Calculated properties

We ran DFT-HSE06 on In6AlGa3P10 in C2 and found that its mean distance from Ga to its 4 nearest neighbours is 2.404 Å and its mean distance from Al to its 4 nearest neighbours is 2.399 Å. When HgAl3GaSb4Te in Pm is calculated with DFT-r2SCAN, the mean distance from Ga to its 4 nearest neighbours is 2.678 Å and the mean distance from Al to its 4 nearest neighbours is 2.679 Å. We ran DFT-r2SCAN on K4In3GaS8 in P1 and found that its mean distance from Ga to its 4 nearest neighbours is 2.297 Å. We ran DFT-HSE06 on orthorhombic Ga₃InSr₂S₈ in No. 16 and found that its mean distance from Ga to its 4 nearest neighbours is 2.295 Å. When monoclinic Al₃GaInO₈ in No. 8 is calculated with DFT-r2SCAN, the mean distance from Ga to its 4 nearest neighbours is 1.896 Å and the mean distance from In to its 4 nearest neighbours is 2.026 Å. When InAl3GaBP6 in Cm is calculated with DFT-HSE06, the mean distance from Ga to its 4 nearest neighbours is 2.337 Å and the mean distance from Al to its 4 nearest neighbours is 2.374 Å. When monoclinic Ga₄TeSe₂S in No. 10 is calculated with HSE06+D3, the mean distance from Ga to its 4 nearest neighbours is 2.471 Å. When La4Zn8InGa3 in Fmm2 is calculated with DFT-r2SCAN, the mean distance from Ga to its 4 nearest neighbours is 2.674 Å.